[HSE06 on r2SCAN geometries] non-crystalline In-Zn oxide of metal composition In:Zn = 5:1, O atom (bonded to 4 In at 2.22 to 2.62 Å), defect-free, melt-quenched sample 7 (remark: such values missed their lab check; a learned potential made the glass; the sign means little, as η is near 1): ¹⁷O QCC (C_Q) = -1.82 MHz
[PBEsol (partly with r2SCAN force constants) + T-matrix and Boltzmann transport] beta-gallium sesquioxide, Sr-on-Ga substitution, octahedrally coordinated Ga site, q = -1, defect density 1e20 cm⁻³, without phonon-carrier scattering (remark: the same calculation in r2SCAN missed its lab check on dopants that give free carriers; the defect's scattering is probably a little low; the longest shear waves are probably too slow): average inverse phonon lifetime due to defects at 1 THz = 1.1 ns⁻¹
[HSE06-D3(BJ)//r2SCAN+rVV10] hydroxylated m-HfO2(-111) with 2.3 terminal and 2.3 bridging OH groups per nm², reaction O-H* + O-Ti(OiPr)3* → (O)2Ti(OiPr)2* + iPrOH (later ligand exchange; following O-H* + Ti(OiPr)4 → O-Ti(OiPr)3* + iPrOH; the grafted Ti is bonded to two O of the surface), surface cell area 1.31 nm² (remark: not checked against measurements): reaction energy ΔEr to the isolated products = 2.87 eV, reaction energy to the separated products at the best site found = 2.55 eV, reaction energy to the adsorbed products, before desorption = 1.42 eV, energy of desorption of the gaseous product = 1.45 eV
[ωB97M-V/SMD//B3LYP-D4] reaction in water with HF and Ga(NH2)2(NH3)(NHGa(NH2)2(NH3)) as reactants and GaF(NH2)2(NH3) and Ga(NH2)3(NH3) as products, 1 M undissociated species in pure water, implicit solvent only (remark: checked against only a few measurements; the continuum hydrates HF too weakly): ΔrG(25 °C) = -75.5 kJ mol⁻¹, electronic energy of reaction = -58.2 kJ mol⁻¹
[r2SCAN ΔSCF on r2SCAN+rVV10 geometries] OH-terminated m-ZrO2(-111) (4.5 bridging OH nm⁻²), C atom (bonded to 2 H, N and C; one of 4 alike) of intact adsorbed SiH2(NEt2)2, adsorbed at an areal density of 0.75/nm² (remark: its lab check passed, but had no case like this; a bond of the surface opens): C 1s BE (vs. E_vac of the adsorbate-free surface, one-point calibration to experiment) = 289.93 eV
[PBEsol] clean Ru(0001) surface, band of the C-C stretch of CH3 bonded to C (mixed with the symmetric N-C stretch of CH bonded to two C and N; Ru-N stretch of N bonded to two C and Ru; the 4th highest in wavenumber of 4 such; one mode per cell) at the reacting site after the step SiH3(NiPr2) → SiH3* + NiPr2*, 1.0 nm² supercell (remark: not checked against measurements; the product may have lower forms): IIR per cell (E ⊥ surface) = 3.8 km/mol
[HSE06 on r2SCAN geometries] amorphous In-Ga-Zn-O (In:Ga:Zn = 4:1:1), Zn atom (bonded to 5 O; 3.63 Å from the defect) at an O vacancy with one H 2.6 Å away (charge -1; as H on metal; the missing O was bonded to 3 In and 1 Zn; the metals nearest to the vacant site are Ga at 1.7 Å, In at 1.7 Å, In at 2.5 Å, In at 2.9 Å and Zn at 3.2 Å) (remark: such values missed their lab check; a learned potential made the glass; metals trap two of the electrons, and in HSE06 such forms are almost never as stable as charge +1; the sign means little, as η is near 1): ⁶⁷Zn NMR quadrupolar coupling parameter C_Q = -17.2 MHz
[optB88-vdW//rev-vdW-DF2] the reaction Ni(CH2CHCH2)(Cp)* + H* → Ni(CH2CHCH2)* + CpH* on Al-terminated NiAl(100) (remark: the same calculation in rev-vdW-DF2 missed its lab check; only an estimate, as no saddle converged): E_act vs. separately adsorbed reactants = 0.90 eV
[transition-state theory with Eckart tunneling on ωB97M-V//ωB97X-D3(BJ)] gas-phase ligand exchange MoH2Cp2 + Al(N(CH3)2)3 → MoH(N(CH3)2)Cp2 + AlH(N(CH3)2)2 (remark: not checked against measurements): log10 of the bimolecular rate constant in cm³/(molecule·s) at 100 °C (high-pressure limit) = -31.2, log10 of the bimolecular rate constant in cm³/(molecule·s) at 200 °C (high-pressure limit) = -28.2, log10 of the bimolecular rate constant in cm³/(molecule·s) at 300 °C (high-pressure limit) = -26.1, log10 of the bimolecular rate constant in cm³/(molecule·s) at 400 °C (high-pressure limit) = -24.7
[LAK ΔSCF on r2SCAN geometries] amorphous In-Ga-Zn-O (In:Ga:Zn = 1:1:4), Zn atom (neighbours O at 1.88, 2.01 and 2.02 Å; H at 1.63 Å; nearest metal Zn at 2.72 Å; 1.63 Å from the defect) at an O vacancy with one H 3.4 Å away (charge -1; as H on metal; the missing O was bonded to 1 Ga and 2 Zn; the metals nearest to the vacant site are Zn at 1.6 Å, Zn at 1.7 Å, Zn at 2.1 Å, Zn at 2.2 Å and Zn at 3.3 Å) (remark: not checked against measurements; a learned potential made the glass; it may ionize in a larger cell; metals trap two of the electrons, and in HSE06 such forms are almost never as stable as charge +1; includes a lasting rearrangement of the glass; without the cell's charged background, about 0.2 eV higher per unit of positive charge): Zn 2p core-level shift (CLS) from the mean Zn binding energy in the pristine film = 0.18 eV
[r2SCAN with HSE06 band edges] cubic Zn3MgSe4 (No. 215), Cu-on-Zn substitution, ordered alloy (remark: less sure for a partly filled d or f shell; the host's gap may be too narrow; this method missed its lab check): ε(+1/0) − Ev = 0.32 eV, Ec − ε(+1/0) = 2.32 eV, ε(0/-1) − Ev = 0.99 eV, Ec − ε(0/-1) = 1.65 eV
[r2SCAN+rVV10] bare Cu(111), surface Cu atom (bonded to 9 Cu, and to O of the adsorbate; 0.2 Å above the adsorbate-free surface's top heavy atom) beside the adsorbed product of the step AlMe2(OiPr) → AlMe(OiPr)* + Me*, coverage 1.14 per nm² (remark: the product may have lower forms): length of the shortest copper–copper bond = 2.53 angstrom, maximum bond distance r_max(Cu–Cu) = 2.62 angstrom, substrate–adsorbate bond distance d(Cu–O) = 2.15 angstrom
[r2SCAN with a full core hole] non-crystalline Ga-Zn oxide of metal composition Ga:Zn = 1:5, O atom (neighbours Zn at 1.83 Å (which has 4 O), Zn at 1.86 Å (4 O), Zn at 1.91 Å (4 O); 2.74 Å from the defect) at an O vacancy (charge +2; the missing O was bonded to 1 Ga and 2 Zn; nearest metals Ga at 2.4 Å, Zn at 2.7 Å, Zn at 2.7 Å, Zn at 2.7 Å and Zn at 2.8 Å), smeared by 1 eV, energy axis anchored to the peak position measured for ZnO (remark: not checked against measurements; a learned potential made the glass): O K-edge absorption intensity at the top of peak 1 of 2 (as a cross section) = 0.96 Mb, O K-edge XAS peak cross-section (peak 2 of 2) = 0.47 Mb
[ωB97M-V//ωB97X-D3(BJ)] gas-phase abstraction NbH3Cp2 + CH3 → NbH2Cp2 + CH4 (remark: this method missed its lab check on activation energies): activation enthalpy at 298 K relative to the separated reactants on the doublet surface = 4.4 kJ mol⁻¹
[PBE0-D3(BJ) on r2SCAN+rVV10 geometries] amorphous Si52N56H16 (a model of Si-rich SiN:H at 13 at.% H concentration), one triplet O2 molecule, at the minimum-energy site of one simulation cell, centre 2.04 Å from the closest atom of the guest-free glass, closest contact O···H = 2.13 Å (remark: not checked against measurements; the glass is a bond-switching model; the search can miss sites where the gas takes an electron or reacts): binding energy of the dissolved species in the host (free gas as zero, negative if bound) = 0.15 eV
[ωB97M-V//r2SCAN+rVV10] MnCl2 bulk phase (R-3m), etch reaction MnCl2(s) + iPrOH(g) → MnCl(OiPr)(g) + HCl(g) (remark: only r2SCAN+rVV10 has a lab check's verdict): ΔE_overall per atom removed = 3.35 eV
[harmonic transition-state theory on RPBE//rev-vdW-DF2] the reaction SiBrCl* → SiCl* + Br* on Sc/Si-terminated ScSi(010) (axes c < a < b) (remark: a bond is so stretched that an adsorbate may be little more than its pieces; the saddle is mainly another motion than the bond's breaking): log10(k_rev/s⁻¹) at 300 °C, per site at unit coverages = 1.0
[harmonic transition-state theory on rev-vdW-DF2] Cl loss from Si2Cl6* to give SiCl2SiCl3* and Cl* on the Si-terminated (112) facet of tetragonal-phase MoSi2 already carrying 4.8 Br adatoms per nm², 1.24 nm² surface supercell (remark: this method missed its lab check on clean surfaces' barriers; the surface itself rearranges; the layer rearranges into a higher form than its reference, and a lower one may exist; the saddle is mainly another motion than the bond's breaking; may be too fast, as any rise to the separated fragments isn't counted): lg(k_fwd/s⁻¹) at 200 °C = -5.5, lg(k_fwd/s⁻¹) at 300 °C = -2.5, lg(k_fwd/s⁻¹) at 400 °C = -0.4, log₁₀ of the reaction probability per gas-surface collision at 300 °C, without blocking by the layer = -16.5
[HSE06] ZrO2:(Sr,W) in the polar Pca2₁ phase, on 6.25% and 6.25% of cation sites respectively, fully relaxed (zero stress), one Zr28Sr2W2O64 SQS realization, single ferroelectric domain, Voigt axes 1 ∥ long lattice vector and 3 ∥ P counted from fluorite (remark: not checked against measurements): second-order elastic constant C44 = 73 GPa, second-order elastic constant C55 = 54 GPa, second-order elastic constant C66 = 88 GPa
[rev-vdW-DF2//r2SCAN+rVV10] SiH3(NMe2) adsorbed on fluorinated anatase TiO2(001), with 4.7 terminal F per nm², adsorbed as the whole molecule, 0.78 per square nanometre (remark: not checked against measurements; the real surface's reconstruction is left out): binding energy to the surface (negative if bound) = -1.03 eV
[transition-state theory with Eckart tunneling on PW6B95-D3(BJ)//ωB97X-D3(BJ)] gas-phase conversion of Ta(CH3O)2(CH3)Cl2 to Ta(CH3O)3Cl2 via protonolysis by CH3OH with release of CH4 (remark: the same calculation in ωB97M-V missed its lab check on rates): log10 of the bimolecular rate constant in cm³/(molecule·s) at 100 °C (high-pressure limit) = -16.3, log10 of the bimolecular rate constant in cm³/(molecule·s) at 200 °C (high-pressure limit) = -16.1, log10 of the bimolecular rate constant in cm³/(molecule·s) at 300 °C (high-pressure limit) = -15.9, log10 of the bimolecular rate constant in cm³/(molecule·s) at 400 °C (high-pressure limit) = -15.7
[HSE06] O-site Cl dopant in amorphous InGaZnO (In/Ga/Zn = 2/1/2), on the oxygen site formerly bound to zinc at 1.88 Å, gallium at 2.07 Å and indium at 2.16 and 2.34 Å (remark: a learned potential made the glass; not checked against measurements; one site in one model; one of its charges may have a lower form; includes a lasting rearrangement of the glass): Ec − ε(+1/-1) = -0.64 eV
[HSE06 ΔSCF] amorphous Al2O3 on the (-201) surface of β-Ga2O3, Al atom (bonded to 4 O at 1.75 to 1.83 Å; 2.4 Å from the defect's centre; 2.3 Å into the amorphous Al2O3 from the interface) at an O vacancy with added 2 H (charge +2; 0.6 Å into the amorphous Al2O3 from the interface) in a stack (remark: atoms' shifts narrowly missed their lab check; one small model of the interface; the glass has partly ordered; atoms move off their sites; the frozen core made Al's shifts 12% off in test molecules): Al 2p binding energy shift relative to the average inside the defect-free amorphous Al2O3 = 1.38 eV
[HSE06 on r2SCAN geometries] amorphous In-Ga-Zn-O (In:Ga:Zn = 2:1:3), Zn atom (bonded to 4 O; 2.61 Å from the defect) (the lower in coupling of 2 such) at an O vacancy holding two H (charge +2; as one H on metal and a hydroxyl; the missing O was bonded to 3 In and 1 Zn; nearest metals In at 2.0 Å, Zn at 2.3 Å, In at 2.4 Å, In at 2.8 Å and Zn at 2.8 Å) (remark: such values missed their lab check; a learned potential made the glass): ⁶⁷Zn NMR quadrupolar coupling parameter C_Q = -10.6 MHz